DFT results

Q: What does HSE06 on r2SCAN geometries give for a recoiling N atom in BN (hexagonal BN structure, bonded to 3 B, 192-atom cell at 0 K, at r2SCAN+rVV10's lattice, kicked along [0.76 -1 0.24 -0.22], 24° from pointing at a bonded neighbour, on a line that passes 0.6 Å from the B atom 1.3 Å ahead, one trajectory after a recoil of 32.6 eV) (remark: not checked against measurements)?
A: The excess potential energy ΔE_pot over the pristine lattice at the trajectory's highest-energy snapshot is 22.96 eV.